| Formula | Space group | System | Functional | Remark | Result |
|---|---|---|---|---|---|
| metal-ferroelectric-metal stack of (001)-oriented P4mm BaTiO3 and Pt(001) electrodes at zero bias | - | ferroelectric thickness 17 cation layers, TiO2 terminal planes, -2% strain along both in-plane axes, fcc platinum contacts strained to match the film, ideally abrupt interfaces, one domain | LDA on r2SCAN+rVV10 geometries | not checked against measurements; sensitive to the k-mesh; carriers spilled into the film in r2SCAN+rVV10, so barriers and fields reflect a pinned band edge, not the interface | internal electric field along the film normal (positive along the polarization) -1.9 MV/cm |
| appearance of F⁺ from gaseous TiHF3 under electron impact (co-products: TiHF2 + 2 e⁻) | - | - | B2GP-PLYP-D3(BJ)//ωB97X-D3(BJ) | not checked against measurements | thermochemical onset at 0 K 23.31 eV |
| HfO2:(Sc,Nb) in the polar Pca2₁ phase, on 3.12% and 3.12% of cation sites respectively | - | no applied stress, one SQS realization with cell contents Hf30ScNbO64 | r2SCAN+rVV10 | - | crystal volume per cation-sublattice site 33.02 Å^3; average anion off-centering along the polar direction, relative to the fluorite sites 0.287 Å |
| Si0.5Ge0.5(100)-(2×1), with one H on each dimer atom | - | In atom (in CH3In; bonded to C, and to 2 Ge of the surface) of reacted InMe3 (split into CH3In (on Ge) and 2 × CH3 (on Si)), coverage 0.82 per nm² | PBEsol ΔSCF on r2SCAN+rVV10 geometries | its lab check passed, but had no case like this; one random arrangement of the alloy; its calibration, in a metal, may not carry over; other products may be lower | In 3d5/2 binding energy (referenced to the vacuum level of the adsorbate-free surface, calibrated to one measured line) 449.20 eV |
| clean AlN(10-10) surface | - | reaction Mg (adatom) + Al (top layer) → Mg (top layer) + Al (adatom) (incorporation of an adatom), slab model with a 1.23 nm² lateral cell | r2SCAN+rVV10 | - | Bader charge of the Mg atom (as an adatom) 0.95 e; Bader charge of the Mg atom (in the top layer) 1.70 e |
| gas-phase reaction e + PbH → H⁺ + Pb + 2e | - | - | B2GP-PLYP-D3(BJ)//ωB97X-D3(BJ) | not checked against measurements; an atom's spin-orbit lowering may be too small | thermochemical onset at 0 K 15.45 eV |
| RuAl | Pm-3m | step along [001] on the (110) surface, unreconstructed, one layer high, from the vicinal (210) surface with terraces 6.3 Å wide, lowest-energy edge termination in PBEsol at midway chemical potentials, whose least coordinated atom is Al with 8 neighbours, with 0.5 more Al atoms per period than the crystal and its terraces would have | RPBE on rescaled PBEsol geometries | the same calculation in r2SCAN+rVV10 missed its lab check; the unreconstructed terrace may be unstable against steps | step-edge formation energy per repeat (Δμ at the centre of the window between the elemental limits) -219 meV; ledge energy per unit length at the centre of the chemical potential window set by the pure elements -72.6 meV/Å; ruthenium-rich step-edge formation energy per repeat (μ_Ru at its pure-element value) 96 meV; aluminum-rich step-edge formation energy per repeat (μ_Al at its pure-element value) -534 meV |
| Cu | Fm-3m | solute Mn on the (100) surface, unreconstructed, with the step along [011], on the vicinal (9 -1 1) surface with terraces 11.4 Å wide, one Mn per 7.6 Å of step | RPBE on rescaled PBEsol geometries | not checked against measurements; the binding is too near zero to tell its sign | E_terrace − E_step (total energies at the most stable site of each kind, positive if the step is preferred) 0.04 eV; step energy change Δβ per unit length (Mn moved from terrace to step) -6 meV/Å; log₁₀(θ_step/θ_terrace) for the most favorable step and terrace sites in the dilute Boltzmann limit at 25 °C 0.8; log₁₀(θ_step/θ_terrace) for the most favorable step and terrace sites in the dilute Boltzmann limit at 200 °C 0.5; log₁₀(θ_step/θ_terrace) for the most favorable step and terrace sites in the dilute Boltzmann limit at 400 °C 0.3 |
| (100) LiF | - | reaction Li* + F* + NH3(g) → Li vacancy + LiF(NH3)(g) at a top Li atom (originally bonded to 5 F), periodic surface cell, 1.18 nm² in area | rev-vdW-DF2//r2SCAN+rVV10 | not checked against measurements | net reaction energy per atom removed 2.94 eV |
| gaseous WO2H | - | name: hydridodioxotungsten | ωB97M-V//ωB97X-D3(BJ) | not checked against measurements; a ground state's spin is unsure; spin-contaminated | adiabatic electron affinity EA_ad 2.20 eV; vertical detachment energy (VDE) of the anion 2.60 eV |
| IrCl adsorbed on the Ir(111) surface precovered with 5.8 × 10^14 I atoms/cm² | - | slab area 1.03 × 10⁻¹⁴ cm² per cell | rev-vdW-DF2 | - | shortest adsorbate-surface Ir-Ir bond length 2.63 Å; Ir-Cl bond length of the adsorbed species 2.38 Å |
| reaction Al(EtCp)I* → AlI* + (EtCp)* on Al/Ni-terminated NiAl(110) | - | - | rev-vdW-DF2 | this method missed its lab check | E_TS − E_IS, with the adsorbed reactant as initial state 0.56 eV |
| clean (100) surface of TiN | - | reaction Ru(chd)(CO)3 → C9H7O3Ru* + H* (by C-H scission, on the surface's metal atoms; Ru(chd)(CO)3 = tricarbonyl(1,3-cyclohexadiene)ruthenium) at a full inhibitor layer of pyridine (bound by pyridine → C5H4N* + ½ H2; 4.5 per nm²), 1.78 nm² of surface per supercell | rev-vdW-DF2//r2SCAN+rVV10 | not checked against measurements; from a constrained structure, not a true saddle; its electronic state is in doubt | energy barrier with respect to the adsorbed state 3.68 eV |
| reduced-density amorphous InGaZnO4 (ρ = 4.75 g cm⁻³) | - | O atom (neighbours Ga at 1.84 Å (which has 4 O), In at 2.17 Å (5 O), In at 2.27 Å (4 O); 3.09 Å from the defect) at an O vacancy (charge +1; the missing O was bonded to 3 In and 1 Ga; nearest metals In at 2.0 Å, In at 2.3 Å, In at 2.5 Å, Ga at 2.7 Å and Zn at 3.5 Å) | DFT-r2SCAN | not checked against measurements; a learned potential made the glass; this form is never the stable one in HSE06 | oxygen-17 isotropic hyperfine coupling (HFC) -88.0 MHz; ¹⁷O hyperfine principal value (smallest in magnitude) -77.0 MHz; principal ¹⁷O hyperfine coupling constant of intermediate magnitude -78.0 MHz; principal ¹⁷O hyperfine coupling constant of largest magnitude -109 MHz |
| gaseous TaCl2(NH2)⁺ | - | doublet, cation of: amidodichlorotantalum | ωB97X-D3(BJ) | - | ZPE 0.761 eV; lowest harmonic frequency 59 cm-1; highest harmonic vibrational frequency 3582 cm-1 |
| gas-phase negative ion formation via e⁻ + SiFClBrI → SiFClI⁻ + Br | - | - | r2SCAN-D4//ωB97X-D3(BJ) | not checked against measurements | thermochemical onset at 0 K 1.05 eV |